rev-vdW-DF2 on r²SCAN+rVV10 geometries gives the reaction Zn-O + HF → Zn-F + H-O of one molecule with one Zn-O bond in amorphous ZnSnO3 (at one 1.99 Å bond picked as typical, with the attacked Zn bonded to 4 O, and the leaving O to 4 Zn at angles of 90°, 109° and 113° to the bond) (remark: the same calculation in r2SCAN+rVV10 missed its lab check on reaction energies; a learned potential made the glass; other bonds change too; the search is unsure in glasses with a metal; the molecule falls apart with no barrier) an energy change on reaction, starting from the free gas and the gas-free glass (negative when favoured) of 0.32 eV.
optB88-vdW//rev-vdW-DF2 gives the reaction Si3H8* → SiH3SiH2* + SiH3* on Si-terminated PtSi(011) (axes b < a < c) precovered with 6.3 Cl per nm² (slab area 1.58 × 10⁻¹⁴ cm² per cell) (remark: not checked against measurements; the surface itself rearranges) a ΔE_rxn (species adsorbed separately) of 0.15 eV.
HSE06 on r²SCAN geometries predicts that an In atom (bonded to 6 O; 3.56 Å from the defect) at interstitial H (charge -1; as H on metal; nearest metals In at 1.8 Å, In at 2.3 Å, Ga at 2.4 Å, Ga at 2.6 Å and Ga at 2.9 Å) in amorphous In-Ga mixed oxide with a molar In-to-Ga ratio of 3:1 (remark: such values missed their lab check, which had only other elements; a learned potential made the glass; it may ionize in a larger cell; usually not the lowest form at this charge) has a QCC C_Q for In-115 of 164 MHz.
HSE06-D3(BJ)//r²SCAN+rVV10 gives the ligand transfer F* + SiHCl(CH3)2 → Cl* + SiHF(CH3)2, which hands Cl to a top Zr atom (originally bonded to 6 F) on amorphous ZrF4 (periodic surface cell, 1.39 nm² in area) (remark: not checked against measurements; one site of one small amorphous model) an adsorption energy E_ads prior to reaction, with negative values for exothermic adsorption of -0.76 eV, a reaction energy at infinite separation of both reactants and products of -0.12 eV, a ΔE from separated reactants to adsorbed products, prior to desorption of -0.83 eV and a desorption energy (E_des) of the gas-phase product of 0.71 eV.
ωB97X-D3(BJ) gives gaseous IrH(SiH3)2(CO)3 a dipole moment μ of 2.49 D.
TASK on r²SCAN geometries predicts that ZnTe:In (F-43m, N_In = 2.8×10²⁰ cm⁻³, 1.56% of Zn sites) (non-SOC calculation, ordered array of charge-neutral dopants, undoped r2SCAN+rVV10 cell parameters) (remark: not checked against measurements) has a computed mean height above the valence band edge of the majority-spin impurity band in the forbidden gap of 1.97 eV, a computed in-gap impurity band minimum above the VBM (majority spin) of 1.79 eV, a computed highest energy of the dopant-induced gap band in the majority spin channel with respect to the VBM of 2.02 eV, an occupancy of the majority-spin in-gap impurity band of 100 %, a dopant (In) contribution to the spin-majority defect band in the gap of 28 % and a contribution of the atoms neighboring In to the majority-spin in-gap impurity band of 56 %.
r²SCAN+rVV10//rev-vdW-DF2 predicts that the reaction Rh(acac)(cod)* → Rh(cyclo[CCH2CH2CHCHCH2CH2CH])(acac)* + H* on Rh(211) precovered with 5.6 CH3 per nm² (1.78 nm² cell, acac: acetylacetonate, cod: 1,5-cyclooctadiene) (remark: the same calculation in rev-vdW-DF2 missed its lab check on clean surfaces' barriers; the clean surface was searched harder than the layer; the slab's lower magnetic state isn't used; it binds differently on the clean surface) has a transition-state destabilisation relative to the clean surface, both energies referenced to the gas (positive = less stable) of 2.73 eV.
PBE0-D4//rev-vdW-DF2 gives solid In2(C10H22N2O2)(iPr)4 (C10H22N2O2 has SMILES CC(C)(C)N([O-])CCN([O-])C(C)(C)C) (molecular crystal, space group P21/c, 4 formula units per primitive cell, hypothetical packing copied from the Ga analogue) (remark: the same calculation in rev-vdW-DF2 missed its lab check on differences between like compounds; the real compound may be bridged, and far less volatile) an electronic sublimation energy (no vibrational corrections) of 118.7 kJ/mol, a sublimation enthalpy at 298 K from the static energy with a −2RT correction of 113.8 kJ/mol and a D4 dispersion contribution to the static sublimation energy of 140.3 kJ/mol.